orthorhombic La$_2$BiTe in Cmme | HSE | average volume per atom 35 Å³/atom
orthorhombic Nb$_4$Au in Fmmm | GGA-PBEsol | average volume per atom 17 Å³/atom
tetragonal USbBi in P4/nmm | GGA-PBEsol | average volume per atom 27 Å³/atom
hexagonal MoTaS$_2$Te$_2$ in P$\bar{6}$m2 | rev-vdW-DF2 | average volume per atom 22 Å³/atom